Simulation summary

Stillinger-Weber (force field) predicts that Hg4SSeTe2 (space group P3m1) has a volume of 30 Å³/atom.

r2SCAN+D3(BJ)-ATM gives Th5Sb3 (space group P63/mcm) (at 4 GPa) a volume of 29 Å³/atom.